DFT results

r2SCAN+rVV10 gives Bi2Eu (space group Cmcm) a zz component of the Eu electric-field-gradient tensor in its principal axis system of 0.89 ×10²¹ V/m², an asymmetry parameter of the electric field gradient at Eu of 0.89, a magnitude of the Eu quadrupole coupling constant of 19.5 MHz and a highest Eu NQR frequency of 5.24 MHz.
r²SCAN predicts that Y3ScO6 (space group Cmc21) has a mean Y Bader volume of 12.4 Å^3, a mean Sc Bader volume of 9.5 Å^3 and a mean O Bader volume of 14.7 Å^3.
r2SCAN+U+rVV10 predicts that Br3Mo (space group P6_3/mcm) has a total magnetic moment per atom of 0.0 μ_B/atom.
r²SCAN predicts that Zr2Ir (space group I4/mcm) has an imaginary part of the dielectric constant due to interband transitions at 3 eV of 15 and an imaginary part of the dielectric constant due to interband transitions at 5 eV of 12.
r2SCAN+U predicts that Ca3Ni2O7 (space group Cmc2_1) has a plasma frequency of 0.54 eV, a root-mean-square Fermi velocity of 0.99 ×10⁵ m/s, a λ × ρ_0 of 219 ×10⁻¹⁶ Ω m², an ω_p,min of 0.16 eV, a maximum plasma frequency of 0.67 eV and a ρ × λ (best axis) of 153 ×10⁻¹⁶ Ω m².
r²SCAN gives Ga4La2Pd3Pt (space group P-4m2) a ρλ along the worst axis of 32.9 ×10⁻¹⁶ Ω m².
r²SCAN predicts that AlCCrY2 (space group P4/mmm) has an Y 4d electron count per atom (filled states) of 2.1, a band center ε_4d − E_F of occupied Y states of -2.32 eV, a Cr 3d electron count per atom (filled states) of 4.8, a band center ε_3d − E_F of occupied Cr states of -2.38 eV, an Al 3p electron count per atom (filled states) of 2.3 and a band center ε_3p − E_F of occupied Al states of -1.79 eV.
r2SCAN+rVV10 gives Rb2MgHf2Se6 (space group C2/m) an E_form of -1.6 eV atom⁻¹.